When Mo(CO)6 adsorbed on bare Ti(0001) (coverage 0.84 per nm², intact) is calculated with r2SCAN+rVV10 (remark: may include a change of the slab's magnetic state; the slab's magnetism is unchecked; the slab's magnetism is probably much exaggerated; at best metastable, as a reacted form is lower in r2SCAN+rVV10), the shortest bond from adsorbate Mo to surface Ti is 2.69 Å, the shortest bond from adsorbate O to surface Ti is 2.00 Å, the shortest bond from adsorbate C to surface Ti is 2.04 Å, the largest change in C-O bond length on adsorption is 0.297 Å and the largest change in Mo-C bond length on adsorption is 0.261 Å.